DFT results

* Ru (#194), substitutional Ni solute on the Ru site at a coherent (101̄1) twin boundary: DFT (r2SCAN) Bader charge of Ni on the tighter site in the fault plane -0.02 e, dNN(Ni), tighter site in the fault plane 2.512 Å, Q_Bader(Ni), far from the fault 0.01 e, shortest interatomic distance to Ni at a site far from the fault 2.633 Å, relaxation volume far from the fault -2.4 Å³
* Ni on free-standing 1L h-BN with a V_B under +6% biaxial strain (tensile), at the relaxed adatom position: r²SCAN+rVV10 atoms-in-molecules (AIM) charge on Ni 1.09 e, μ_Ni (Hirshfeld) 0.77 Bohr magnetons, total spin magnetic moment 1 Bohr magnetons, shortest Ni–N distance d_min 1.81 Å
* bare NiSi(010), in the setting Pnma, whose b is the shortest axis, surface Ni atom (bonded to 4 Si, and to Ga of the adsorbate; 0.1 Å below the adsorbate-free surface's top heavy atom) beside reacted GaMe3 (split into CH3Ga (on Ni and Si) and 2 × CH3 (on Si)), coverage 0.89 per nm²: r²SCAN on r²SCAN+rVV10 geometries (remark: the thin slab distorts; the surface is metastable, as it has a lower form; other products may be lower) initial-state Bader charge of Ni (no core hole) -0.68 e, Q_Bader of Ni (final state, incl. core-hole charge) -0.26 e
* one Ni adatom on unsupported graphene with one missing C atom, under 2% biaxial tension, at the relaxed adatom position: r²SCAN+rVV10 atoms-in-molecules (AIM) charge on Ni 0.58 e, μ_Ni (Hirshfeld) 0.00 Bohr magnetons, total spin magnetic moment 0 Bohr magnetons, shortest Ni–C distance d_min 1.78 Å
* NiAl(110) (clean surface), surface Ni atom (bonded to H, 6 Al and 4 Ni; 0.2 Å below the adsorbate-free surface's top heavy atom; one of 2 alike) beside reacted HI (split into I (on Al and Ni) and H (on Ni)), coverage = 1.08/nm2: r²SCAN on r²SCAN+rVV10 geometries (remark: other products may be lower) initial-state Bader charge of Ni (no core hole) -1.47 e, Q_Bader of Ni (final state, incl. core-hole charge) -0.69 e
* Ni atom inserted into amorphous SiO₂, charge state q = +2, lowest-energy site per supercell, averaged over supercells: DFT (r2SCAN) (remark: a learned potential made the glass) atoms-in-molecules (AIM) charge on Ni 1.36 e, total spin magnetic moment 2 Bohr magnetons
* TiSi2 (Fddd), Ni migration by the vacancy mechanism, on Ti's site, paired with a vacancy of Ti, axes a < b < c: DFT (r2SCAN) q_Bader(Ni) at the transition state -0.25 e, transition-state nickel magnetic moment 0.0 Bohr magnetons, defect relaxation volume in the saddle-point configuration 0.3 Å³, minimum Ni-Si distance at the transition state 2.37 Å, minimum Ni-Ti distance at the transition state 3.05 Å
* single Ni atom on free-standing monolayer 1H-MoSe₂ with a V_MoSe6 vacancy complex (one Mo and its six Se neighbours missing), at the relaxed adatom position: r²SCAN+rVV10 atoms-in-molecules (AIM) charge on Ni -0.12 e, μ_Ni (Hirshfeld) 0.42 Bohr magnetons, total spin magnetic moment 2 Bohr magnetons, shortest Ni–Se distance d_min 2.25 Å, shortest Ni–Mo distance d_min 2.35 Å
* Ni adatom on a free-standing 1T-PtSe₂ monolayer containing a single top-layer Se vacancy, adsorption from the upper side, relaxed: r²SCAN+rVV10 atoms-in-molecules (AIM) charge on Ni 0.38 e, μ_Ni (Hirshfeld) 0.44 Bohr magnetons, total spin magnetic moment 0 Bohr magnetons, shortest Ni–Pt distance d_min 2.41 Å
* Ni (single atom) / free-standing pristine 1L 1H-WSe₂, at the relaxed adatom position: r²SCAN+rVV10 atoms-in-molecules (AIM) charge on Ni 0.22 e, μ_Ni (Hirshfeld) 0.00 Bohr magnetons, total spin magnetic moment 0 Bohr magnetons, shortest Ni–Se distance d_min 2.21 Å, shortest Ni–W distance d_min 2.56 Å
* TaSi₂ (#180), Ni diffusing by the vacancy mechanism, on the Si sublattice, in a pair with one Si vacancy: DFT (r2SCAN) q_Bader(Ni) at the transition state -0.37 e, transition-state nickel magnetic moment 0.0 Bohr magnetons, defect relaxation volume in the saddle-point configuration -0.9 Å³, minimum Ni-Si distance at the transition state 2.33 Å, minimum Ni-Ta distance at the transition state 2.54 Å
* single Ni atom on Te-deficient freestanding monolayer 1H-MoTe₂, one Te atom removed from the top surface, adsorption from the upper side, relaxed: r²SCAN+rVV10 atoms-in-molecules (AIM) charge on Ni -0.17 e, μ_Ni (Hirshfeld) 0.00 Bohr magnetons, total spin magnetic moment 0 Bohr magnetons, shortest Ni–Mo distance d_min 2.48 Å
* lone Ni adatom on a suspended 1H-MoS₂ sheet, one layer thick, with a 21.8° tilt boundary of pentagons and heptagons with Mo-Mo bonds, at the relaxed adatom position: r²SCAN+rVV10 atoms-in-molecules (AIM) charge on Ni 0.10 e, μ_Ni (Hirshfeld) 0.06 Bohr magnetons, total spin magnetic moment 0 Bohr magnetons, shortest Ni–S distance d_min 2.16 Å, shortest Ni–Mo distance d_min 2.48 Å
* Nb2N (P-31m), Ni migration by the vacancy mechanism, on Nb's site, paired with a vacancy of Nb: DFT (r2SCAN) q_Bader(Ni) at the transition state -0.03 e, transition-state nickel magnetic moment 0.0 Bohr magnetons, defect relaxation volume in the saddle-point configuration -6.4 Å³, minimum Ni-N distance at the transition state 1.96 Å
* lone nickel adatom on suspended monolayer 1H-WS₂ with one W and three of its coordinating S atoms missing, cut from the upper surface, adsorption from the upper side, relaxed: r²SCAN+rVV10 atoms-in-molecules (AIM) charge on Ni 0.28 e, μ_Ni (Hirshfeld) 0.05 Bohr magnetons, total spin magnetic moment 0 Bohr magnetons, shortest Ni–S distance d_min 2.12 Å, shortest Ni–W distance d_min 2.65 Å
* TiAlN2 (I41/amd), Ni migration by the interstitial mechanism, an ordered alloy: DFT (r2SCAN) Bader charge of Ni in the lowest-energy configuration -0.29 e, Ni magnetic moment in the lowest-energy configuration 0.0 Bohr magnetons, ground-state relaxation volume 17.6 Å³, minimum Ni-N distance in the ground state 1.82 Å, minimum Ni-Al distance in the ground state 2.07 Å, minimum Ni-Ti distance in the ground state 2.27 Å
* Ag (#225), nickel on the silver sublattice at the γus configuration for (111) slip by 1/6[112̄]: DFT (r2SCAN) QTAIM charge of Ni in the site adjacent to the fault plane 0.05 e, nearest-neighbour distance of Ni at the site closest to the fault plane 2.762 Å, Q_Bader(Ni), far from the fault 0.06 e, shortest interatomic distance to Ni at a site far from the fault 2.837 Å, relaxation volume far from the fault -7.1 Å³
* one Ni atom on free-standing monolayer 1T-HfS2 with one S vacancy in the upper face, where it lands from above: r²SCAN+rVV10 atoms-in-molecules (AIM) charge on Ni -0.65 e, μ_Ni (Hirshfeld) 0.00 Bohr magnetons, total spin magnetic moment 0 Bohr magnetons, shortest Ni–Hf distance d_min 2.56 Å